Simulation summary

Within r2SCAN, Li₆ZnCl₈ [Fm-3m] is found to have a density of 2.42 g/cm³, an energy above competing phases of 6 meV/atom and a cohesive energy of 3.35 eV/atom. AlNbO₄ (aluminum orthoniobate) [C2/m] was studied in r2SCAN, where its density equals 4.94 g/cm³, its energy above competing phases equals 67 meV/atom and its cohesive energy equals 6.59 eV/atom. Within PBEsol, YGe₃ [Cmcm] is found to have a density of 6.36 g/cm³, an energy above competing phases of -2 meV/atom and a states at Fermi level of 0.30 per eV per atom. Ba3In2WO9 [P-3m1] was studied in r2SCAN+rVV10, where its density equals 7.50 g/cm³, its energy above competing phases equals 8 meV/atom and its cohesive energy equals 5.75 eV/atom. chalcopyrite CuBSe₂ was studied in r2SCAN, where its density equals 5.71 g/cm³, its energy above competing phases equals 42 meV/atom and its cohesive energy equals 3.97 eV/atom. Within r2SCAN, DyAuSn [P63mc] is found to have a density of 11.33 g/cm³, an energy above competing phases of 58 meV/atom and a states at Fermi level of 0.12 per eV per atom. Within r2SCAN+rVV10, La₃Ni₄As₄ [Immm] is found to have a density of 7.66 g/cm³, an energy above competing phases of 37 meV/atom, a cohesive energy of 5.11 eV/atom and a states at Fermi level of 0.44 per eV per atom. Within r2SCAN, Ba₂Ir₅B₄ [Fmmm] is found to have a density of 12.71 g/cm³, an energy above competing phases of 11 meV/atom, a cohesive energy of 6.40 eV/atom and a states at Fermi level of 0.36 per eV per atom. Co₉S₈ (nonacobalt octasulfide) [Fm-3m] was studied in r2SCAN, where its density equals 5.69 g/cm³, its cohesive energy equals 4.32 eV/atom and its states at Fermi level equals 0.298 per eV per atom. Experimentally, it has a density of 5.34 g/cm³ (pentlandite, X-ray cell) and a cohesive energy of 4.23 eV per atom. Within r2SCAN, hexagonal diyttrium dioxide sulfide is found to have a density of 4.89 g/cm³, an energy above competing phases of -105 meV/atom and a cohesive energy of 6.89 eV/atom. Experiment gives it a density of 4.86 g/cm³. AgZn₂BO₄ [I-42m] was studied in r2SCAN, where its density equals 6.27 g/cm³, its energy above competing phases equals 45 meV/atom and its cohesive energy equals 4.56 eV/atom. Within r2SCAN, orthorhombic platinum monosilicide [Pnma] is found to have a density of 12.29 g/cm³, an energy above competing phases of -32 meV/atom, a cohesive energy of 5.86 eV/atom and a states at Fermi level of 0.22 per eV per atom. When PtSi (Pnma) is measured, the density is 12.394 g/cm³ (MnP type, X-ray density). Within r2SCAN, Fe8Ga [I4/mmm] is found to have a density of 7.96 g/cm³, an energy above competing phases of 18 meV/atom, a cohesive energy of 4.50 eV/atom and a states at Fermi level of 0.54 per eV per atom. Within r2SCAN, HfZr3Se6 [C2/m] is found to have a density of 6.66 g/cm³, an energy above competing phases of 27 meV/atom, a cohesive energy of 5.41 eV/atom and a states at Fermi level of 0.49 per eV per atom. HfOS (hafnium oxysulfide) [P2₁3] was studied in r2SCAN+rVV10, where its density equals 8.28 g/cm³, its energy above competing phases equals -19 meV/atom and its cohesive energy equals 7.06 eV/atom. Li₂BiTe₃ [P-1] was studied in r2SCAN, where its density equals 5.48 g/cm³, its energy above competing phases equals 79 meV/atom and its cohesive energy equals 2.67 eV/atom. Within r2SCAN, Mn3Zn5 [Cmmm] is found to have a density of 7.25 g/cm³, an energy above competing phases of 22 meV/atom, a cohesive energy of 2.22 eV/atom and a states at Fermi level of 0.40 per eV per atom. Tl₂Sr₂O₅ [Ima2] was studied in r2SCAN, where its density equals 7.35 g/cm³, its energy above competing phases equals 49 meV/atom and its cohesive energy equals 4.22 eV/atom. Within r2SCAN+rVV10, Mg3Si2O5(OH)4 [P31m] is found to have a density of 2.62 g/cm³, an energy above competing phases of -6 meV/atom and a cohesive energy of 5.24 eV/atom. Measurements on it find a density of 2.601 g/cm³ (lizardite, 298 K). Within r2SCAN, FeAsS [P21/c] is found to have a density of 6.34 g/cm³, an energy above competing phases of 5 meV/atom and a cohesive energy of 3.86 eV/atom. Experiment gives it a density of 6 g/cm³ (arsenopyrite, given as specific gravity). RuGa₂ [Fddd] was studied in r2SCAN, where its density equals 9.50 g/cm³, its energy above competing phases equals -64 meV/atom and its cohesive energy equals 4.42 eV/atom. Within r2SCAN, Mg2GaSbO6 [R3] is found to have a density of 5.38 g/cm³, an energy above competing phases of 28 meV/atom and a cohesive energy of 4.87 eV/atom. CsCuO [Cmcm] was studied in r2SCAN, where its density equals 4.50 g/cm³, its energy above competing phases equals -57 meV/atom and its cohesive energy equals 3.54 eV/atom. CaFe4Al8 [I4/mmm] was studied in r2SCAN, where its density equals 4.14 g/cm³, its energy above competing phases equals -25 meV/atom, its cohesive energy equals 4.11 eV/atom and its states at Fermi level equals 0.46 per eV per atom.